{"compound": "Ca2LaMgN", "space_group": "P4/mmm, No. 123", "method": "r²SCAN+rVV10", "bulk modulus B [GPa]": 48}